DFT results

When p-type carriers in orthorhombic LiInS₂ is calculated with HSE06 + SOC, the S at carrier concentration 1e+18 cm⁻³ and T = 600 K is 699 μV/K, the S at carrier concentration 1e+19 cm⁻³ and T = 600 K is 501 μV/K, the S at carrier concentration 1e+20 cm⁻³ and T = 600 K is 307 μV/K and the S at carrier concentration 1e+21 cm⁻³ and T = 600 K is 137 μV/K.